First-principles data

DFT-PBEsol predicts that monoclinic nickel bismuth telluride (Ni3Bi2Te2) [C2/m, No. 12] (remark: without LO-TO splitting) has a highest Γ-point phonon frequency of 199 cm^-1.

SevenNet-l3i5 (machine-learned potential) predicts that a neutral Na-on-Pb antisite (site 1 of 2) in KNaPb2Br6 [R3] (30-atom cell, from the pure elements) has a defect formation enthalpy ΔHf of -1.0 eV.